LaZnGa3 (P-1), neutral Zn vacancy, 30-atom cell / HSEsol / mean density of states in a window of roughly ±0.4 eV centred on EF: 0.254 states/eV per atom
IrB (P-6m2) / r2SCAN+SOC / mean density of states in a window of roughly ±0.4 eV centred on EF: 0.318 states/eV per atom
HfPtGa6 (R-3m), Ta substituting for Hf, 12.5% Ta / HSE06 / mean density of states in a window of roughly ±0.4 eV centred on EF: 0.244 states/eV per atom
Zr2InAl (I-4m2) / MN15-L / mean density of states in a window of roughly ±0.4 eV centred on EF: 0.585 states/eV per atom
Zr4ZnGa (P4/mcc), neutral Zr vacancy, 24-atom cell / TM / mean density of states in a window of roughly ±0.4 eV centred on EF: 1.119 states/eV per atom
Ti3Zn3N (Fd-3m), Mn_Zn center (12-fold site), site fraction 1/12 / HISS / mean density of states in a window of roughly ±0.4 eV centred on EF: 0.286 states/eV per atom / spin polarisation in the vicinity of the Fermi level: 10.07 % / total spin magnetic moment of the cell: 6.348 Bohr magnetons / maximum atom-resolved spin moment: 4.144 Bohr magnetons
α-FeSi2 / TASK / mean density of states in a window of roughly ±0.4 eV centred on EF: 0.353 states/eV per atom
Hf3Zr3IrSb2 (P31m), Mo_Zr center, site fraction 1/9 / r²SCAN / mean density of states in a window of roughly ±0.4 eV centred on EF: 0.635 states/eV per atom